rev-vdW-DF2//r2SCAN+rVV10 run on amorphous HfO₂ with 6.7 OH/nm², reaction [C4H10O3Si]H* + HfCl4 → [C4H10O3Si]HfCl3* + HCl at a full inhibitor layer of butyltrihydroxysilane (bound by Si(nBu)(OH)3 + OH* → SiC4H11O3* + H2O; 4.2 per nm²), less one molecule per cell,, 1.19 nm² cell (remark: not checked against measurements; an unconfirmed saddle; one patch of a glass that a learned potential made; the reference layer relaxed to a lower form) finished: transition-state energy referenced to the reactants at infinite separation = -0.20 eV, activation barrier relative to the adsorbed state = 1.17 eV
r2SCAN+rVV10 run on bare W(110), reaction Hf(NMe2)4 → C8H23HfN4* + H* (by C-H scission; Hf(NMe2)4 = tetrakis(dimethylamido)hafnium) at a full inhibitor layer of butanethiol (bound by BuSH → C4H9S* + ½ H2; 6.1 per nm²), less one molecule per cell,, 1.48 nm² cell (remark: not checked against measurements; a higher saddle may lie on the way; an unconfirmed saddle; the reference layer relaxed to a lower form) finished: transition-state energy referenced to the reactants at infinite separation = 2.22 eV, activation barrier relative to the adsorbed state = 2.88 eV, ΔE_TS, inhibited minus uninhibited surface, each at its best site = 5.84 eV
optB88-vdW//r2SCAN+rVV10 run on dried non-crystalline SiO₂ featuring exposed, strained Si sites and free OH groups at an areal density of 1.4 nm⁻², reaction [C6H5N]H* + Ru(EtCp)2 → [C6H5N]Ru(EtCp)* + EtCpH (Ru(EtCp)2 = bis(ethylcyclopentadienyl)ruthenium) at a full inhibitor layer of aniline (bound by aniline → C6H6N* + H*; 1.4 per nm²), less one molecule per cell,, 1.45 nm² cell (remark: not checked against measurements; one patch of a glass that a learned potential made; the slab has a lower form) finished: transition-state energy referenced to the reactants at infinite separation = 1.53 eV, reaction energy before product desorption, relative to the separated reactants = 0.46 eV, reaction energy from the separated reactants to the separated products = 1.81 eV
optB88-vdW//r2SCAN+rVV10 run on bare TiN(100) surface, reaction [C6H5N]H* + LaCp3 → [C6H5N]La(C5H5)2* + CpH (LaCp3 = tris(cyclopentadienyl)lanthanum) at a full inhibitor layer of aniline (bound by aniline → C6H6N* + ½ H2; 4.5 per nm²), less one molecule per cell,, 1.78 nm² cell (remark: not checked against measurements; from a constrained structure, not a true saddle) finished: transition-state energy referenced to the reactants at infinite separation = 1.86 eV, activation barrier relative to the adsorbed state = 3.07 eV